First-principles data

compound; space group; theory; formation energy [eV/atom]
NiTeO2; R-3m; r²SCAN+U; -0.87
hafnium titanium indium carbide HfTiInC; P63mc; DFT-r2SCAN; -0.79
sodium strontium iodide Na6SrI8; Fm-3m; r²SCAN+rVV10; -1.56
cesium bismuth protactinium oxide Cs3BiPa2O9; P-3m1; DFT-r2SCAN; -2.60
CsNd(SeO3)2; C2/c; DFT-r2SCAN; -1.89
Sc2Nb4Ga3C3; C2/c; DFT-r2SCAN; -0.69
intermetallic LaHf2Sn; Cmcm; DFT-r2SCAN; -0.50
intermetallic Ca4PtIn; C2/c; DFT-r2SCAN; -0.60
PrPd2Si2; I4/mmm; DFT-r2SCAN; -0.96
rubidium silver mercury fluoride RbAg2Hg2F7; Immm; DFT-r2SCAN; -1.64
P2TeS6; R3; r²SCAN+rVV10; -0.17
Hf4C3P; R-3m; DFT-r2SCAN; -1.15
dysprosium erbium chloride DyErCl6; C2; r²SCAN+rVV10; -2.68
C23H45N3O3; P1; r²SCAN+rVV10; -0.26
CaGeTe2; Pm; r²SCAN+rVV10; -0.95
Ca6YS8; Fm-3m; DFT-r2SCAN; -2.27
rubidium lithium lead fluoride RbLiPbF6; P-31c; DFT-r2SCAN; -2.61
Y3ThRu4; R-3m; DFT-r2SCAN; -0.40
holmium cobalt phosphide Ho2Co12P7; P-6; DFT-r2SCAN; -0.74
FeNiGe4; I4/mcm; DFT-r2SCAN; 0.07
intermetallic LaRh4Bi12; Im-3; r²SCAN+rVV10; -0.29
disodium tetratellurite; P-1; DFT-r2SCAN; -1.30
vanadium manganese cobalt silicide VMnCo4Si2; R-3m; DFT-r2SCAN; -0.49
radium beryllium phosphide RaBe2P2; I4/mmm; DFT-r2SCAN; -0.79